Relaxed structures from a DFT study of interstitial H in amorphous In-Ge oxide (In:Ge = 5:1)

They can include metastable forms and reference structures, such as a clean host or a free molecule. Learned potentials proposed many of the starting structures, and made any amorphous part.

A periodic cell (Ge10HIn50O95, charge +1), relaxed in HSE06:
156
Lattice="12.8137 0 0 0 12.8137 0 0 0 12.8137" pbc="T T T"
In 9.054 11.045 0.036
O 12.38 5.446 0.103
O 9.607 8.892 0.353
In 3.12 10.998 0.427
O 4.493 3.2 0.646
O 4.815 6.506 0.698
O 1.949 6.845 0.714
O 6.322 8.614 0.751
In 11.091 0.64 0.91
O 8.237 6.387 0.925
O 12.063 2.517 1.138
In 12.535 10.628 1.069
O 0.206 12.701 1.141
In 1.316 4.854 1.167
O 12.745 8.601 1.221
In 4.468 1.24 1.392
O 10.613 11.37 1.53
O 4.399 11.874 1.715
In 7.978 2.256 1.823
In 8.213 8.393 1.83
O 2.43 1.309 1.882
O 9.381 3.97 1.881
O 6.745 4.208 1.886
O 8.166 10.568 1.941
Ge 5.18 7.814 1.973
O 1.76 10.567 2.037
In 6.419 11.569 2.047
In 4.704 4.599 2.143
O 3.836 8.966 2.112
Ge 8.167 5.183 2.211
O 6.379 0.85 2.347
In 1.765 8.312 2.256
O 9.808 1.31 2.483
O 2.685 4.404 2.64
In 11.173 3.265 2.788
O 12.77 4.7 2.888
In 1.238 12.654 3.017
O 4.317 6.545 3.124
O 6.593 7.718 3.063
O 4.61 2.478 3.399
In 9.654 10.903 3.406
In 2.444 2.642 3.619
O 12.388 11.522 3.634
O 9.18 8.762 3.683
In 3.777 10.583 3.671
O 8.336 5.841 3.778
O 5.859 10.506 3.796
O 0.806 7.346 3.938
O 0.604 1.668 3.997
O 7.555 2.408 3.987
Ge 5.951 1.708 4.253
Ge 12.794 5.792 4.25
O 11.114 6.246 4.445
O 2.804 12.269 4.356
O 8.508 12.249 4.504
In 9.245 1.385 4.715
O 10.402 3.159 4.674
O 5.568 4.884 4.762
Ge 4.597 6.361 4.836
O 2.845 9.079 4.844
In 7.412 8.059 4.926
O 5.465 0.19 5
In 9.524 5.005 5.247
In 10.518 8.142 5.206
O 10.642 10.302 5.233
Ge 12.062 11.319 5.31
In 6.759 11.393 5.507
O 2.634 2.568 5.724
O 0.588 4.965 5.659
O 3.153 6.125 5.721
O 5.453 7.639 5.68
In 1.08 8.423 5.802
In 0.645 1.61 6.049
O 5.929 2.375 6.025
O 8.898 7.072 6.043
O 11.719 0.068 6.067
In 3.676 0.012 6.24
Ge 6.192 4.085 6.212
O 7.665 9.657 6.231
O 0.521 10.509 6.186
O 7.821 4.553 6.571
O 12.03 7.982 6.572
In 3.941 8.814 6.631
O 4.571 10.848 6.561
In 2.997 4.328 6.689
O 9.006 1.534 6.804
O 1.794 0.229 7.064
O 10.378 4.838 7.207
O 5.036 4.564 7.452
In 12.454 4.685 7.481
O 12.493 2.579 7.577
O 2.142 8.107 7.557
O 7.058 11.938 7.592
In 10.484 0.45 7.794
In 8.693 6.562 8.028
In 0.839 11.481 8.015
In 6.598 1.079 8.142
In 9.12 3.327 8.051
In 8.521 10.13 8.09
O 4.585 0.345 8.247
O 1.908 4.631 8.357
O 9.634 8.338 8.538
O 4.561 8.938 8.603
In 5.327 11.015 8.554
O 9.958 11.459 8.579
O 6.603 6.74 8.659
In 11.695 8.139 8.689
O 7.16 2.895 8.775
O 12.578 6.278 8.823
In 1.84 6.673 9.039
O 12.259 12.745 9.016
O 12.582 9.959 9.144
O 10.139 1.918 9.302
In 6.133 4.681 9.319
O 8.64 5.002 9.317
O 6.934 9.6 9.347
Ge 5.912 8.173 9.402
O 2.368 11.239 9.381
In 0.042 1.882 9.546
H 12.601 4.913 9.861
O 2.118 1.857 9.975
In 3.323 0.177 10.121
O 7.354 0.507 10.242
O 12.787 4 10.172
O 4.715 3.5 10.307
In 11.218 11.327 10.306
In 2.63 3.82 10.493
O 5.048 11.678 10.529
O 3.025 5.863 10.563
In 1.387 9.933 10.671
O 1.249 7.852 10.76
O 5.272 7.675 10.939
O 9.513 10.128 10.934
O 11.19 7.745 10.974
In 9.056 1.631 11.067
O 8.436 7.251 11.162
O 6.804 4.957 11.443
In 8.896 5.177 11.355
Ge 6.253 12.625 11.417
O 12.413 1.553 11.548
Ge 9.684 8.454 11.468
O 9.968 3.537 11.666
O 12.578 10.693 11.78
In 5.867 3.064 11.977
In 3.317 7.359 11.957
O 2.924 9.425 12.038
O 10.027 12.78 11.988
O 5.138 0.993 12.088
In 11.998 3.585 12.098
O 2.53 12.606 12.065
In 6.585 6.893 12.339
O 1.633 3.446 12.431
In 12.767 7.365 12.363
O 7.678 2.168 12.573
O 7.052 11.755 12.695
In 1.316 1.345 12.789

A periodic cell (Ge10HIn50O95, charge -1), relaxed in r2SCAN:
156
Lattice="12.8137 0 0 0 12.8137 0 0 0 12.8137" pbc="T T T"
In 9.045 11.051 0.03
O 12.428 5.441 0.12
O 9.561 8.903 0.291
In 3.123 10.955 0.5
O 4.479 3.205 0.645
In 11.146 0.742 0.746
O 4.841 6.504 0.718
O 1.966 6.834 0.792
O 6.289 8.674 0.754
O 8.169 6.443 1.024
O 12.146 2.625 1.13
In 12.521 10.639 1.09
In 1.287 4.826 1.207
O 0.205 12.715 1.175
O 12.734 8.599 1.262
In 4.475 1.252 1.393
O 10.605 11.414 1.494
In 8.014 2.281 1.815
In 8.199 8.432 1.826
O 4.387 11.91 1.759
O 2.429 1.316 1.894
O 6.742 4.21 1.929
O 9.382 4.023 1.969
Ge 5.171 7.851 1.972
O 8.178 10.584 1.964
In 4.702 4.636 2.129
O 3.817 9.007 2.088
O 1.747 10.573 2.123
In 6.415 11.565 2.058
Ge 8.142 5.22 2.289
In 1.753 8.269 2.34
O 6.393 0.857 2.37
O 9.867 1.339 2.432
O 2.698 4.413 2.666
In 11.202 3.227 2.822
O 0.013 4.635 3.037
In 1.185 12.657 3.042
O 4.258 6.597 3.129
O 6.575 7.725 3.073
O 4.612 2.466 3.401
In 9.711 10.925 3.39
In 2.443 2.63 3.62
O 12.31 11.483 3.638
O 9.211 8.744 3.669
In 3.736 10.621 3.698
O 5.824 10.476 3.779
O 8.287 5.845 3.89
O 0.552 1.693 3.979
O 7.576 2.419 3.999
O 0.788 7.278 4.03
Ge 5.972 1.688 4.229
Ge 0.004 5.702 4.432
O 2.775 12.331 4.38
O 11.124 6.178 4.535
O 8.486 12.245 4.467
In 9.25 1.36 4.739
O 10.412 3.12 4.734
O 5.5 4.876 4.752
Ge 4.553 6.377 4.835
O 2.825 9.061 4.814
In 7.437 7.949 4.941
O 5.473 0.173 4.995
In 10.512 8.126 5.203
In 9.536 4.972 5.344
O 10.58 10.317 5.291
Ge 12.017 11.314 5.338
In 6.745 11.335 5.482
O 2.623 2.568 5.73
O 3.096 6.196 5.727
O 5.449 7.622 5.694
In 1.067 8.435 5.832
O 0.568 4.904 5.894
O 11.652 0.107 5.997
In 0.59 1.661 6.041
O 5.912 2.36 6.03
O 8.932 7.04 6.115
Ge 6.125 4.087 6.226
O 7.657 9.6 6.206
O 0.541 10.562 6.173
In 3.673 0.085 6.26
O 4.534 10.852 6.531
O 7.768 4.532 6.605
O 12.001 8.095 6.574
In 3.936 8.806 6.639
In 2.853 4.387 6.669
O 8.876 1.495 6.841
O 1.773 0.287 7.072
O 10.357 4.832 7.338
O 4.969 4.568 7.461
O 12.349 2.455 7.583
O 2.136 8.166 7.591
O 7.059 11.888 7.555
In 10.519 0.5 7.78
In 12.417 4.576 7.943
In 6.666 1.071 8.021
In 0.892 11.502 8.03
In 9.069 3.318 8.111
In 8.724 6.565 8.131
In 8.509 10.164 8.071
O 4.621 0.346 8.243
O 1.918 4.624 8.444
O 10.017 11.451 8.497
O 6.59 6.753 8.62
O 9.611 8.384 8.569
O 4.556 8.925 8.616
In 5.291 11.014 8.55
In 11.682 8.243 8.694
O 12.609 6.449 8.791
O 7.122 2.853 8.855
O 12.273 12.727 9.035
In 1.82 6.722 9.101
O 12.641 10.018 9.16
O 10.099 1.886 9.301
In 6.154 4.709 9.34
O 6.913 9.637 9.334
O 8.555 4.975 9.396
Ge 5.931 8.178 9.425
O 2.447 11.248 9.378
In 0.03 1.818 9.622
O 12.666 3.853 10.013
O 2.124 1.808 10.065
In 3.384 0.181 10.207
O 7.347 0.411 10.206
O 4.692 3.554 10.31
In 11.195 11.34 10.32
In 2.579 3.835 10.466
O 3.016 5.881 10.598
O 5.042 11.611 10.557
In 1.416 9.983 10.708
O 1.254 7.891 10.848
O 5.25 7.647 10.939
O 11.193 7.988 10.921
O 9.433 10.205 10.882
In 8.978 1.556 11.048
O 8.241 7.44 11.014
In 9.007 5.117 11.444
Ge 9.579 8.499 11.373
Ge 6.235 12.606 11.413
O 6.868 4.934 11.511
O 12.373 1.445 11.659
O 9.915 3.256 11.8
O 12.586 10.725 11.804
O 10.023 12.726 11.918
O 5.054 0.981 12.005
In 5.853 3.073 11.958
In 11.969 3.625 11.986
In 3.293 7.362 12.006
O 2.991 9.445 12.027
H 10.355 5.953 12.084
O 2.498 12.538 12.109
In 6.617 6.911 12.331
O 1.623 3.46 12.404
In 12.665 7.384 12.357
O 7.565 2.038 12.604
O 7.021 11.767 12.727
In 1.346 1.36 12.798

A periodic cell (Ge10HIn50O95, charge -1), relaxed in HSE06:
156
Lattice="12.8137 0 0 0 12.8137 0 0 0 12.8137" pbc="T T T"
In 9.056 11.065 0.049
O 12.422 5.419 0.075
O 9.519 8.916 0.304
In 3.105 10.97 0.469
O 4.495 3.187 0.649
O 4.821 6.509 0.719
In 11.144 0.746 0.793
O 1.95 6.822 0.784
O 6.255 8.665 0.775
O 12.107 2.638 1.118
O 8.104 6.478 1.062
In 12.515 10.647 1.077
In 1.268 4.821 1.179
O 12.697 8.597 1.21
O 0.202 12.726 1.185
In 4.474 1.238 1.399
O 10.611 11.406 1.53
O 4.388 11.878 1.723
In 7.973 2.289 1.815
In 8.164 8.458 1.842
O 2.442 1.305 1.893
O 9.326 4.05 1.913
O 6.71 4.22 1.953
Ge 5.16 7.831 1.99
O 8.169 10.605 1.966
In 6.405 11.577 2.048
In 4.672 4.636 2.096
O 3.788 8.954 2.146
O 1.724 10.54 2.052
Ge 8.099 5.236 2.296
In 1.696 8.273 2.282
O 6.372 0.852 2.361
O 9.834 1.374 2.415
O 2.677 4.385 2.619
In 11.139 3.331 2.748
O 12.801 4.679 3.012
In 1.234 12.639 3.036
O 4.319 6.541 3.142
O 6.556 7.785 3.106
O 4.598 2.452 3.419
In 9.69 10.916 3.4
In 2.449 2.638 3.627
O 12.4 11.47 3.645
O 9.19 8.756 3.681
In 3.77 10.544 3.703
O 5.846 10.523 3.791
O 8.283 5.848 3.888
O 0.631 1.638 4.008
O 7.551 2.403 3.987
O 0.789 7.308 4.016
Ge 5.951 1.704 4.263
Ge 12.805 5.736 4.414
O 2.815 12.246 4.36
O 11.113 6.212 4.51
O 8.523 12.263 4.479
In 9.255 1.4 4.696
O 10.386 3.177 4.653
O 5.533 4.861 4.797
Ge 4.594 6.352 4.851
O 2.857 9.06 4.892
O 5.484 0.184 5.027
In 7.438 7.979 4.957
In 10.515 8.136 5.198
O 10.63 10.312 5.24
In 9.54 4.996 5.339
Ge 12.069 11.297 5.325
In 6.785 11.373 5.485
O 2.601 2.63 5.73
O 3.128 6.169 5.714
O 5.466 7.607 5.711
O 0.545 4.974 5.885
In 1.091 8.409 5.854
O 11.729 0.059 6.04
O 5.93 2.366 6.045
In 0.647 1.635 6.056
O 8.932 7.058 6.111
O 7.679 9.636 6.207
O 0.553 10.526 6.199
Ge 6.148 4.083 6.263
In 3.689 12.779 6.253
O 7.787 4.546 6.609
O 12.006 8.103 6.562
O 4.577 10.817 6.565
In 2.876 4.402 6.696
In 3.957 8.776 6.676
O 8.987 1.53 6.779
O 1.814 0.238 7.056
O 10.359 4.817 7.323
O 4.989 4.569 7.487
O 12.406 2.454 7.574
O 2.162 8.104 7.603
O 7.07 11.923 7.564
In 10.528 0.487 7.764
In 12.415 4.571 7.922
In 0.865 11.499 8.03
In 6.601 1.068 8.082
In 9.078 3.303 8.088
In 8.716 6.554 8.114
In 8.524 10.157 8.071
O 4.603 0.309 8.252
O 1.929 4.627 8.454
O 9.607 8.368 8.547
O 10.008 11.454 8.505
O 6.6 6.756 8.644
O 4.589 8.93 8.634
In 5.336 11.002 8.561
In 11.668 8.229 8.677
O 7.113 2.869 8.781
O 12.593 6.442 8.781
O 12.271 12.73 9.04
In 1.793 6.699 9.121
O 12.613 10.002 9.158
O 10.051 1.852 9.281
O 6.933 9.637 9.33
In 6.174 4.71 9.35
O 8.56 4.971 9.383
O 2.386 11.238 9.401
Ge 5.952 8.178 9.451
In 0.068 1.817 9.609
O 2.157 1.816 10.015
O 12.64 3.837 9.982
In 3.353 0.151 10.183
O 7.32 0.46 10.229
O 4.718 3.569 10.327
In 11.199 11.331 10.309
In 2.61 3.825 10.469
O 2.982 5.877 10.624
O 5.045 11.632 10.55
In 1.381 9.955 10.708
O 1.221 7.88 10.849
O 5.248 7.649 10.95
O 11.152 7.971 10.927
O 9.458 10.219 10.912
O 8.202 7.488 11.02
In 8.996 1.553 11.06
In 9.002 5.108 11.423
Ge 9.556 8.509 11.394
Ge 6.228 12.615 11.427
O 6.872 4.942 11.511
O 12.405 1.456 11.645
O 9.928 3.274 11.738
O 12.581 10.742 11.797
In 11.973 3.603 11.95
O 5.073 0.982 12.042
In 5.861 3.074 11.969
In 3.28 7.359 12.011
O 2.954 9.432 12.038
O 10.024 12.752 11.971
O 2.507 12.566 12.102
H 10.243 6.004 12.173
In 6.608 6.917 12.341
In 12.626 7.363 12.334
O 1.634 3.446 12.393
O 7.584 2.077 12.6
O 7.033 11.767 12.715
In 1.342 1.357 12.81

A periodic cell (Ge10HIn50O95, charge -1), relaxed in r2SCAN:
156
Lattice="12.8137 0 0 0 12.8137 0 0 0 12.8137" pbc="T T T"
In 9.028 11.042 0.023
O 12.339 5.453 0.131
O 9.623 8.884 0.334
In 3.089 10.941 0.52
O 4.482 3.2 0.631
O 4.821 6.507 0.699
O 6.327 8.64 0.734
In 11.129 0.677 0.763
O 1.953 6.82 0.762
O 8.259 6.356 0.906
O 12.092 2.56 1.097
In 12.508 10.594 1.135
In 1.261 4.833 1.224
O 0.203 12.675 1.151
O 12.804 8.576 1.304
In 4.455 1.246 1.371
O 10.586 11.393 1.469
O 4.38 11.915 1.745
In 8.004 2.259 1.814
In 8.224 8.387 1.805
O 2.407 1.307 1.874
O 9.401 3.961 1.929
O 6.754 4.222 1.914
O 8.154 10.567 1.933
Ge 5.176 7.84 1.965
O 3.831 9.003 2.048
In 4.708 4.615 2.135
In 6.408 11.572 2.052
Ge 8.19 5.187 2.243
O 1.747 10.599 2.167
O 6.382 0.866 2.321
O 9.842 1.286 2.433
In 1.801 8.223 2.434
O 2.703 4.397 2.664
In 11.199 3.143 2.826
O 0.025 4.512 3.003
O 6.608 7.657 3.034
In 1.127 12.656 3.049
O 4.259 6.592 3.119
O 4.616 2.487 3.381
In 9.664 10.96 3.389
In 2.435 2.604 3.603
O 9.189 8.78 3.646
O 12.161 11.616 3.647
In 3.701 10.675 3.681
O 8.407 5.867 3.809
O 5.788 10.473 3.756
O 0.523 1.711 3.972
O 7.57 2.413 3.982
O 1.076 6.992 4.044
Ge 5.963 1.697 4.22
H 12.277 8.907 4.184
Ge 0.106 5.564 4.412
O 8.376 12.28 4.41
O 2.731 12.383 4.372
O 11.257 6.126 4.545
O 10.395 3.096 4.734
O 5.585 4.903 4.716
O 2.713 9.087 4.686
In 9.226 1.347 4.774
Ge 4.601 6.379 4.824
In 7.488 7.981 4.912
O 5.421 0.19 4.963
In 10.682 8.185 5.033
In 9.618 5.012 5.313
Ge 11.882 11.382 5.347
O 10.408 10.449 5.379
In 6.685 11.343 5.469
O 5.45 7.693 5.62
O 2.68 2.471 5.717
In 0.878 8.517 5.675
O 3.196 6.177 5.785
O 0.631 4.685 5.852
O 11.544 0.199 5.996
In 0.539 1.68 6.033
O 5.94 2.372 6.012
O 9.027 7.095 6.042
In 3.61 0.174 6.246
Ge 6.177 4.097 6.193
O 7.587 9.607 6.212
O 0.424 10.642 6.163
In 3.83 8.8 6.532
O 4.446 10.86 6.478
In 2.878 4.33 6.618
O 7.814 4.572 6.573
O 11.928 8.069 6.666
O 8.827 1.504 6.88
O 1.708 0.309 7.101
O 10.399 4.828 7.316
O 4.993 4.556 7.41
O 2.023 8.214 7.451
O 7.016 11.897 7.535
O 12.34 2.46 7.613
In 10.47 0.508 7.819
In 12.464 4.57 7.937
In 6.665 1.087 8.03
In 8.743 6.571 8.035
In 8.502 10.139 8.033
In 0.854 11.477 8.021
In 9.07 3.358 8.1
O 4.596 0.366 8.215
O 1.952 4.652 8.381
O 4.494 8.891 8.524
In 5.244 11.004 8.475
O 6.594 6.74 8.606
O 9.923 11.487 8.573
In 11.661 8.192 8.72
O 9.568 8.369 8.675
O 7.112 2.901 8.844
O 12.634 6.411 8.837
In 1.848 6.777 9.003
O 12.234 12.71 9.029
O 12.588 10.003 9.194
O 10.099 1.94 9.326
In 6.061 4.714 9.299
Ge 5.872 8.172 9.338
O 6.873 9.616 9.283
O 8.611 5.028 9.367
O 2.413 11.244 9.368
In 0.06 1.785 9.601
O 0.023 3.836 10.028
O 2.124 1.792 10.114
In 3.38 0.169 10.182
O 7.354 0.47 10.196
O 4.616 3.538 10.273
In 11.174 11.34 10.328
In 2.484 3.869 10.425
O 3.027 5.911 10.524
O 5.052 11.618 10.493
In 1.388 9.999 10.721
O 1.272 7.904 10.81
O 5.253 7.687 10.898
O 9.451 10.135 10.917
O 11.191 7.759 10.99
In 8.997 1.644 11.057
O 8.402 7.25 11.161
O 6.761 4.956 11.444
In 8.876 5.167 11.421
Ge 9.661 8.456 11.431
Ge 6.243 12.597 11.364
O 12.349 1.432 11.625
O 9.969 3.518 11.707
O 12.531 10.67 11.834
In 5.804 3.058 11.903
O 9.977 12.756 11.909
O 5.077 0.971 11.991
In 12.055 3.614 11.979
In 3.28 7.372 11.965
O 2.986 9.456 12.014
O 2.497 12.517 12.094
In 6.563 6.91 12.311
O 1.582 3.468 12.428
In 12.775 7.377 12.394
O 7.618 2.169 12.562
O 7.018 11.771 12.691
In 1.33 1.334 12.774

A periodic cell (Ge10HIn50O95, charge -1), relaxed in HSE06:
156
Lattice="12.8137 0 0 0 12.8137 0 0 0 12.8137" pbc="T T T"
In 9.034 11.053 0.038
O 12.348 5.426 0.11
O 9.589 8.898 0.357
In 3.062 10.966 0.491
O 4.5 3.18 0.64
O 4.804 6.511 0.696
O 1.934 6.805 0.747
In 11.116 0.677 0.812
O 6.298 8.627 0.753
O 8.2 6.402 0.957
O 12.056 2.566 1.085
In 12.5 10.604 1.122
In 1.254 4.815 1.204
O 12.778 8.582 1.246
O 0.193 12.685 1.171
In 4.449 1.229 1.369
O 10.587 11.389 1.501
O 4.379 11.883 1.709
In 7.962 2.274 1.802
In 8.191 8.415 1.827
O 2.417 1.296 1.883
O 9.351 3.993 1.882
O 6.728 4.234 1.93
O 8.146 10.589 1.938
Ge 5.167 7.82 1.979
In 6.4 11.586 2.042
In 4.686 4.604 2.119
O 3.803 8.952 2.1
O 1.731 10.571 2.121
O 6.36 0.863 2.301
Ge 8.151 5.208 2.254
O 9.804 1.326 2.414
In 1.746 8.22 2.37
O 2.687 4.371 2.63
In 11.136 3.234 2.761
O 0.009 4.533 2.991
O 4.315 6.54 3.124
O 6.588 7.719 3.07
In 1.16 12.641 3.057
O 4.604 2.482 3.397
In 9.65 10.951 3.402
In 2.439 2.607 3.614
O 9.178 8.789 3.657
In 3.715 10.609 3.661
O 12.22 11.616 3.662
O 8.392 5.861 3.819
O 5.796 10.523 3.762
O 0.588 1.666 4.004
O 7.539 2.403 3.963
O 1.063 7.024 4.011
H 12.278 8.921 4.167
Ge 5.939 1.719 4.254
Ge 0.096 5.594 4.393
O 2.768 12.312 4.356
O 8.407 12.295 4.42
O 11.245 6.144 4.512
In 9.212 1.385 4.735
O 10.363 3.137 4.664
O 5.61 4.899 4.752
Ge 4.634 6.367 4.833
O 2.744 9.098 4.766
In 7.495 8 4.93
O 5.436 0.205 4.995
In 10.706 8.194 5.008
In 9.623 5.032 5.311
Ge 11.919 11.366 5.346
O 10.435 10.457 5.354
In 6.716 11.371 5.466
O 5.463 7.681 5.639
O 2.655 2.526 5.722
In 0.915 8.498 5.694
O 3.211 6.165 5.756
O 0.618 4.767 5.851
O 5.953 2.386 6.023
O 9.033 7.107 6.038
O 11.622 0.155 6.053
In 0.594 1.643 6.052
In 3.632 0.054 6.244
Ge 6.187 4.103 6.224
O 7.601 9.635 6.213
O 0.426 10.604 6.192
O 4.489 10.839 6.517
In 2.867 4.357 6.622
O 7.823 4.585 6.574
O 11.946 8.06 6.642
In 3.853 8.788 6.566
O 8.9 1.519 6.831
O 1.751 0.253 7.082
O 10.404 4.801 7.301
O 5.001 4.57 7.426
O 2.054 8.164 7.468
O 7.032 11.923 7.537
O 12.408 2.463 7.61
In 10.467 0.491 7.811
In 12.464 4.567 7.925
In 8.722 6.566 8.013
In 8.517 10.128 8.031
In 0.825 11.477 8.029
In 6.623 1.081 8.064
In 9.068 3.341 8.069
O 4.594 0.334 8.221
O 1.957 4.667 8.385
O 4.523 8.909 8.544
In 5.298 11.001 8.49
O 6.596 6.748 8.63
O 9.569 8.352 8.645
O 9.913 11.484 8.585
In 11.649 8.182 8.687
O 7.097 2.906 8.778
O 12.611 6.406 8.831
In 1.821 6.758 9.021
O 12.226 12.714 9.038
O 12.559 9.986 9.191
O 10.054 1.919 9.307
In 6.073 4.711 9.299
O 8.589 5.02 9.326
O 6.895 9.612 9.286
Ge 5.884 8.177 9.361
O 2.347 11.246 9.404
In 0.096 1.782 9.593
O 2.16 1.803 10.036
O 0.023 3.828 10.015
In 3.356 0.148 10.168
O 7.336 0.499 10.211
O 4.634 3.566 10.293
In 11.175 11.327 10.321
In 2.498 3.861 10.419
O 2.992 5.909 10.549
O 5.052 11.635 10.491
In 1.354 9.971 10.721
O 1.254 7.894 10.809
O 5.264 7.691 10.915
O 9.475 10.13 10.947
O 11.181 7.761 11.009
In 9.009 1.639 11.066
O 8.422 7.237 11.195
O 6.773 4.961 11.444
In 8.87 5.156 11.36
Ge 6.238 12.605 11.374
Ge 9.665 8.454 11.47
O 12.381 1.445 11.611
O 9.974 3.532 11.663
O 12.533 10.703 11.827
In 5.806 3.06 11.912
O 5.093 0.975 12.012
In 12.053 3.598 11.951
In 3.276 7.369 11.97
O 2.942 9.445 12.037
O 9.979 12.777 11.954
O 2.508 12.564 12.1
In 6.563 6.904 12.33
O 1.593 3.449 12.421
In 12.764 7.344 12.375
O 7.626 2.199 12.549
O 7.027 11.765 12.677
In 1.314 1.336 12.804
